crystal & symmetry & functional & remark & result \\
\hline
SnPd4Te5Se5 & P3m1, No. 156 & vdW-DF-cx & - & density of states within about 0.4 eV of the Fermi level 0.502 states/eV per atom \\
ZnCd3S2Se2 & P3m1, No. 156 & DFT-PBEsol & doubtful & mean electronic relative permittivity 7.078; long-wavelength refractive index (mean over directions) 2.660 \\